Computed values

Calculations on Sr2SnSbS5 (Cmc2_1) with r2SCAN+rVV10 yield a DOS(EF) (with SOC) of 0.20 per eV per atom. Calculations on CaLa2Au2 (P4/mbm) with r2SCAN yield a DOS(EF) (with SOC) of 1.20 per eV per atom. With r2SCAN, we obtain for CaPt2Zn3 (Cmcm) a DOS(EF) (with SOC) of 0.30 per eV per atom and a cohesive energy including spin-orbit coupling of 3.45 eV/atom. Calculations on Pd5AuZn4 (P4/mmm) with r2SCAN yield a DOS(EF) (with SOC) of 0.23 per eV per atom. With r2SCAN, we obtain for MgAu2Al (P4/mmm) a DOS(EF) (with SOC) of 0.25 per eV per atom. Calculations on BaAu2GaAl (I-4m2) with r2SCAN yield a DOS(EF) (with SOC) of 0.56 per eV per atom. Calculations on MgPt7Ge2 (I4/mmm) with r2SCAN yield a DOS(EF) (with SOC) of 0.52 per eV per atom. Calculations on TiCo2Au (P4/mmm) with r2SCAN yield a DOS(EF) (with SOC) of 0.37 per eV per atom.